DFT results

formula  case  functional  remark  result
bare C54-TiSi2(001)  Mo atom (bonded to O and 4 Cl, and to 2 Si and Ti of the surface) of intact adsorbed MoOCl4, coverage 0.64 per nm²  r²SCAN on r²SCAN+rVV10 geometries  the thin slab distorts; the surface is metastable, as it has a lower form; partly dissociated, with a bond stretched by over 18%; at best metastable, as a reacted form is lower  ground-state QTAIM charge of Mo 1.33 e; Q_Bader of Mo (final state, incl. core-hole charge) 0.89 e; Mo local magnetic moment (spin part, ground state) 0.91 Bohr magnetons; local spin moment of Mo in the presence of the core hole 0.09 Bohr magnetons; ΔN_Bader of the adsorbate (core-hole state minus ground state, overestimates charge transfer) 1.23
clean Mo(110)  surface Mo atom (bonded to 10 Mo, and to N and Si of the adsorbate; 0.2 Å above the adsorbate-free surface's top heavy atom; one of 2 alike) beside intact adsorbed SiH2(NHtBu)2, adsorbed at an areal density of 0.65/nm²  r²SCAN on r²SCAN+rVV10 geometries  at best metastable, as a reacted form is lower  ground-state QTAIM charge of Mo 0.21 e; Q_Bader of Mo (final state, incl. core-hole charge) -0.24 e